DFT results

At the PBEsol level, BaCu₂In (space group R-3m, #166) shows a compression modulus of 50 GPa.
At the PET-OMAD-S (machine-learned potential) level, BaMgAl (space group I4/mmm, #139) shows a compression modulus of 25 GPa.
At the PBEsol level, TlInTeS₄ (space group I-4, #82) shows a compression modulus of 18 GPa.
According to HSE06, Ta₃NbW₂Zn₂ (space group I4mm, #107) has a compression modulus of 201 GPa.
According to PBEsol, KSnH (space group Ama2) has a compression modulus of 16 GPa.
According to LDA, ScInN₂ (space group R-3m, #166) has a compression modulus of 211 GPa.
According to r2SCAN, Be₂AsP₇ (space group P1, #1) has a compression modulus of 60 GPa.
According to PET-OMat-S (machine-learned potential), TiNiCuZn (space group F-43m) has a compression modulus of 141 GPa.
At the r2SCAN level, AuAs (space group Cmcm, #63) shows a compression modulus of 84 GPa.
At the PET-OMAD-S (machine-learned potential) level, Pb4SiGe3 (space group P3m1) shows a compression modulus of 41 GPa.
At the MACE-MPA-0 (machine-learned potential) level, Sc₂HfAlN (space group P4/mmm, #123) shows a compression modulus of 123 GPa.
According to PET-OMat-S (machine-learned potential), NbPd (space group P4/nmm, #129) has a compression modulus of 180 GPa.
At the PET-OMat-S (machine-learned potential) level, Na3SH (space group Pm-3m) shows a compression modulus of 29 GPa.
At the PBEsol level, Cd₆SSeTe₄ (space group P3m1, #156) shows a compression modulus of 45 GPa.
At the PBEsol level, Rb3SeO4F (space group P-43m) shows a compression modulus of 28 GPa.
At the MACE-MPA-0 (machine-learned potential) level, Ba₃SiSe₄O (space group R3m, #160) shows a compression modulus of 33 GPa.